Crystal, Symmetry, System, Theory, Remark, Result
Ag3O4, P21/c, "(010) surface, 4.6 Å film", GGA-PBEsol, -, mean density of states in a window of roughly ±0.2 eV centred on EF 0.863 states/eV per atom
Li2AgAuO2, Fmmm, "neutral Ag vacancy, 36-atom cell, from the pure elements", r²SCAN, doubtful: it includes the strain energy of another functional's geometry, E_form 1.09 eV
GaAlNAs, P3m1, "(11-20) surface, 5.3 Å film", GGA-PBE, -, specific surface energy 0.30 J m-2
Zr-Ir compound Zr2Ir, "I4/mcm, No. 140", "Si_Ir, 1 out of 8", r²SCAN, -, lattice parameter a 6.518 Å; unit-cell edge length c 5.690 Å; ⟨d⟩ from the doped site to its 10 NNs 2.801 Å; relative change in volume per atom -1.283 %
ordered SnSe1.25S0.75, "Cm, No. 8", -, PBE+D3(BJ), -, average spacing between adjacent layers 5.944 Å
ordered Cu2Sb0.5As0.5, "P4mm, No. 99", "Ge_As, 1 out of 4", GGA-PBEsol, -, lattice parameter a 3.860 Å; unit-cell edge length c 5.957 Å; ⟨d⟩ from the doped site to its 9 NNs 2.629 Å; relative change in volume per atom -0.164 %
Cu3In2GaS3Se3, "P31m, No. 157", -, PW91, -, mean density of states in a window of roughly ±0.4 eV centred on EF 0.222 states/eV per atom
ordered Cd0.75Hg0.25Te(010) surface, "Cm, No. 8", 11.5 Å slab, LDA, -, electron affinity 4.05 eV